HSE06 run on NaCaBiBr6 (space group P-31c) finished: calculated least direct gap = 4.57 eV, calculated band gap with spin-orbit coupling = 3.37 eV, calculated least direct gap with spin-orbit coupling = 3.41 eV
HSE06 run on GeI6TlV (space group No. 149) finished: calculated least direct gap = 0.76 eV, calculated band gap with spin-orbit coupling = 0.41 eV
HSE06 run on F4InSn (space group No. 2) finished: calculated least direct gap = 3.19 eV, calculated band gap with spin-orbit coupling = 2.82 eV, calculated least direct gap with spin-orbit coupling = 3.17 eV
HSE06 run on Li2Hf(OH)6 (space group R-3) finished: calculated least direct gap = 7.28 eV, calculated band gap with spin-orbit coupling = 7.25 eV, calculated least direct gap with spin-orbit coupling = 7.25 eV
r2SCAN run on Cl3O6Pr3U (space group No. 176) (remark: 4f levels left out) finished: calculated least direct gap = 1.72 eV, calculated band gap with spin-orbit coupling = 1.45 eV, calculated least direct gap with spin-orbit coupling = 1.45 eV
HSE06 run on Li2S6Ti2U (space group No. 12) finished: calculated least direct gap = 1.04 eV
HSE06 run on AgCl6HfK (space group No. 163) finished: calculated least direct gap = 4.45 eV, calculated band gap with spin-orbit coupling = 4.39 eV, calculated least direct gap with spin-orbit coupling = 4.39 eV
HSE06 run on Rb2Mo3O10 (space group C2/c) finished: calculated least direct gap = 4.96 eV, calculated band gap with spin-orbit coupling = 4.90 eV
HSE06 run on Cu2HgSiSe2S2 (space group C2) finished: calculated least direct gap = 1.20 eV, calculated band gap with spin-orbit coupling = 1.19 eV, calculated least direct gap with spin-orbit coupling = 1.19 eV
HSE06 run on Br6SrTc (space group No. 12) finished: calculated least direct gap = 2.56 eV
HSE06 run on C19H16N2 (space group P-1) finished: calculated least direct gap = 3.35 eV, calculated band gap with spin-orbit coupling = 3.08 eV
HSE06 run on EuZn(OH)4·H2O (space group No. 2) finished: calculated least direct gap = 1.17 eV
HSE06 run on F4FrMo (space group No. 127) finished: calculated least direct gap = 3.68 eV
HSE06 run on CsGaS4Sn (space group No. 11) finished: calculated least direct gap = 2.92 eV, calculated band gap with spin-orbit coupling = 2.92 eV, calculated least direct gap with spin-orbit coupling = 2.92 eV [measured: CsGaS4Sn (β, cubic, Pa-3): band gap = 2.75 eV, band gap = 3.0 eV]
HSE06 run on Pd3Rb2S4 (space group No. 70) finished: calculated least direct gap = 2.42 eV, calculated band gap with spin-orbit coupling = 2.29 eV
HSE06 run on H2SeBr6 (space group C2/c) finished: calculated least direct gap = 3.08 eV, calculated band gap with spin-orbit coupling = 2.91 eV